First-principles data

InGaZnO₄ in a low-density amorphous state at 5.24 g/cm³, In atom (bonded to 5 O at 2.05 to 2.30 Å), melt-quench model no. 3, without defects by HSE06 on r2SCAN geometries (remark: such values missed their lab check, which had only other elements; a learned potential made the glass) -> ¹¹⁵In quadrupolar coupling constant C_Q -111 MHz